r2SCAN gives a neutral nitrogen vacancy (V(N)) in TaW2N3 (space group R32) (24-atom supercell, referenced to the pure elements) a formation energy of 1.0 eV.
PET-MAD-S 1.6 (machine-learned potential) predicts that Ti3Ag (space group Imm2) has an energy of mixing from Ti and Ag in the P63/mmc structure of 94.23 meV/atom.
PBEsol gives PdPtTe2(11-20) (space group P-3m1) (film thickness 6.3 Å) a work function of 4.7 eV.
WC gives O3-NaCoO2(11-20) (film thickness 7.2 Å) a calculated band gap of 0.0 eV.
rev-vdW-DF2 predicts that a sheet of Ge4SSeTe2 (space group Pm) (1 layer) (remark: doubtful) has a cleavage energy of 0.4 J/m2.
PBE+D3(BJ) predicts that a neutral arsenic antisite on the gallium site (As(Ga)) (site 1 of 3) in Ga5AlAs6 (space group R3) (24-atom supercell, referenced to the pure elements) (remark: doubtful: it includes the strain energy of another functional's geometry) has a formation energy of 2.0 eV.
PBEsol predicts that AuCuAl2 (space group P21/m) has a formation energy of -0.3 eV/atom.
LDA predicts that the (11-20) surface of NiGe (space group R-3m) (9.8 Å film) has a work function of 4.6 eV.
HSE06 predicts that Sb4Se3Te3 (space group Pm) has a calculated smallest direct gap of 0.367 eV.
LDA predicts that Sn7Ge (space group P-43m) has a density of states within about 0.4 eV of the Fermi level of 0.067 states/eV per atom, a shear modulus (Hill average) of 28.80 GPa, a Young's modulus (Hill average) of 71.89 GPa, an energy of mixing from Sn and Ge in the Fd-3m structure of 24.76 meV/atom, a Poisson's ratio (Hill average) of 0.248 and a Vickers hardness (empirical estimate) of 4.348 GPa.
LDA gives substitutional iodine on the tellurium site (I(Te)) (site 1 of 4) in NbWSe2Te2 (space group P3m1) (1-in-12 replacement) (remark: doubtful: the average over energy may be far from the value at the Fermi level itself, and can even change the other way) a density of states within about 0.4 eV of the Fermi level of 0.473 states/eV per atom.
PBE+D3(BJ) predicts that a sheet of In2SeS (space group Cm) (N = 2 layers) has a mean distance to the nearest neighbour of 2.569 Å, a height between the outermost atoms of 13.69 Å and a mean spacing of the layers of 8.232 Å.
PBEsol predicts that substitutional gold on the platinum site (Au(Pt)) (11-fold site) in Pt2Si (space group P31m) (1-in-18 replacement) has a density of states within about 0.4 eV of the Fermi level of 0.141 states/eV per atom.
HSE06+D3(BJ) predicts that Sc2S2Se(100) (space group I-4m2) (film thickness 5.7 Å) (remark: doubtful: the run may have ended in a false, metastable or unconverged electronic or spin state) has an electron affinity of 5.2 eV.
WC predicts that AgCu (space group R-3m) has a calculated band gap of 0.0 eV.
PBE+rVV10L gives Li4RhH4(001) (space group I4/m) (film thickness 6.1 Å) a density of states within about 0.2 eV of the Fermi level of 0.173 states/eV per atom.
PBE gives MgCdZnO3(11-20) (space group P3m1) (film thickness 7.9 Å) an electron affinity of 4.2 eV.
PBE gives the (11-20) surface of GeSi5 (space group P3m1) (5.9 Å film, hydrogen-capped) an ionization energy of 4.8 eV.
PBEsol predicts that a neutral antimony vacancy (V(Sb)) (site 1 of 2) in B3PSb2 (space group P3m1) (biaxially strained by +1% in the (0001) plane ({111} in cubic notation), cell of 54 atoms) has a mean outward shift of the defect site's first shell of neighbours of 0.037 Å and a largest shift of a host atom of 0.221 Å.
LDA gives a sheet of FeCoTe2 (space group P-4m2) (1 monolayer) (remark: doubtful: it includes the strain energy of another functional's geometry) a formation energy of 0.1 eV/atom.
LDA predicts that substitutional antimony on the selenium site (Sb(Se)) (site 2 of 3) in MnFe5Se6 (space group P-3m1) (1-in-18 replacement) (remark: doubtful) has a net spin moment of the cell of 19.61 μB.
r2SCAN gives CdZn5O6 (space group P3m1) a calculated widest gap near the Fermi level of 0.592 eV and a calculated gap between filled and empty levels of 0.592 eV.
PBEsol gives substitutional selenium on the tellurium site (Se(Te)) (site 2 of 2) in CsRbIn2Te4 (space group C2) (1-in-16 replacement) a lattice constant a of 8.923 Å, a lattice constant b of 12.00 Å, a lattice constant c of 7.104 Å, a mean distance from the doped site to its 2 nearest neighbours of 2.622 Å and a change in volume per atom of -0.759 %.
PW91 gives Ti2NiSn(100) (space group Ama2) (film thickness 4.6 Å) a work function of 4.0 eV.
r2SCAN gives InGa2AlP4 (space group Pm) a volume of 22 Å³/atom.
MACE-MPA-0 (machine-learned potential) gives Co2GeSi(100) (space group P21) (film thickness 8.9 Å) a surface energy of 1.4 J/m2.
PW91 predicts that PdSe(10-10) (space group P63/mmc) (film thickness 6.6 Å) (remark: doubtful: it includes the strain energy of another functional's geometry) has a surface energy of 0.4 J/m2.
r2SCAN gives a neutral Se vacancy in CuRh2Se4 (space group I41/amd) (28-atom cell) a mean outward shift of the defect site's first shell of neighbours of 0.172 Å and a largest shift of a host atom of 0.487 Å.
HSE03 gives a neutral tin antisite on the titanium site (Sn(Ti)) in TiSnS3Se (space group P3m1) (simulation box of 24 atoms) a calculated gap between filled and empty levels of 0.112 eV.
PBEsol0 predicts that Sc2AlGaO6 (space group R3) has a calculated band gap of 7.3 eV.
AM05 gives substitutional manganese on the ruthenium site (Mn(Ru)) in RuCuAl4 (space group P4/nmm) (1-in-4 replacement) (remark: doubtful) a net spin moment of the cell of 2.724 μB.
PBE gives a neutral germanium antisite on the nickel site (Ge(Ni)) (next to 8 Ni and 4 Si) in Ni6GeSi (space group P4/mmm) (simulation box of 32 atoms) a density of states within about 0.4 eV of the Fermi level of 0.565 states/eV per atom.